Computed values

gas-phase dissociation Rh(chd)⁻ → Rh⁻ + chd, chd: 1,3-cyclohexadiene by ωB97M-V//ωB97X-D3(BJ) (remark: not checked against measurements; an atom's spin-orbit lowering may be too small) => ΔE of dissociation at 0 K 1.28 eV
gas-phase dissociation SnMe2(OH)2⁺ → SnMe2(OH)⁺ + OH by ωB97M-V//ωB97X-D3(BJ) (remark: not checked against measurements) => ΔE of dissociation at 0 K 1.10 eV
formation of the SnH2⁻ product ion from gas-phase SnH2(OH)⁻ by OH loss by ωB97M-V//ωB97X-D3(BJ) (remark: not checked against measurements) => ΔE of dissociation at 0 K 3.65 eV
gas-phase dissociation GeMe2(tBu)⁺ → GeMe2⁺ + tBu by ωB97M-V//ωB97X-D3(BJ) (remark: not checked against measurements) => ΔE of dissociation at 0 K 3.40 eV
gas-phase dissociation SbH2(OEt)⁺ → SbH(OEt)⁺ + H by ωB97M-V//ωB97X-D3(BJ) (remark: not checked against measurements) => ΔE of dissociation at 0 K 1.46 eV
gas-phase dissociation SiCl3(dmp)⁺ → SiCl2(dmp) + Cl⁺, dmp: 3-dimethylaminopropyl by ωB97M-V//ωB97X-D3(BJ) (remark: not checked against measurements) => ΔE of dissociation at 0 K 9.85 eV
the gas-phase dissociation VO2⁺ → VO + O⁺ by ωB97M-V//ωB97X-D3(BJ) (remark: not checked against measurements; unsure, as CCSD(T) disagrees; the double hybrid and the other functionals disagree) => ΔE of dissociation at 0 K 10.37 eV
removal of one neutral chlorine atom from a free, rearranged WH2Cl4⁺ ion to leave WH2Cl3⁺ by ωB97M-V//ωB97X-D3(BJ) (remark: not checked against measurements) => ΔE of dissociation at 0 K 3.29 eV